When ordered Ga0.6Al0.4N (No. 160) (+0.75% biaxial strain in the (0001) plane) is calculated with PET-OMat-S (machine-learned potential), the elastic strain energy is 1.686 meV per atom and the half-trace of the in-plane stress tensor (compression negative) is 3.148 GPa.